crystal; symmetry; theory; density of states within about 0.2 eV of the Fermi level [states/eV per atom]
TiMoSe2Te2; No. 187; LAK; 0.395